Calculated properties

Formula, System, Theory, Remark, ¹⁷O quadrupole coupling constant (C_Q) [MHz]
amorphous InGaZnO4 of low density (5.53 g/cm³), "O atom (bonded to 2 In, 1 Ga and 1 Zn; 2.66 Å from the defect) at interstitial H (charge -1; as H on metal; nearest metals Ga at 1.6 Å, In at 2.5 Å, In at 2.5 Å, Zn at 2.6 Å and Ga at 2.6 Å)", LAK on r²SCAN geometries, such values missed their lab check; a learned potential made the glass; usually not the lowest form at this charge, -1.67